AgLaOSe (space group P3m1, no. 156)
functional: SevenNet-l3i5+D3(BJ) (machine-learned potential)
lowest ω_opt(Γ) (< 0 if imaginary): 39.43 1/cm

Mg₃Ag (space group P6₃/mmc, no. 194)
functional: LDA
remark: doubtful
near-Fermi-level density of states (DOS, window half-width ≈ 0.2 eV): 0.287 states/eV per atom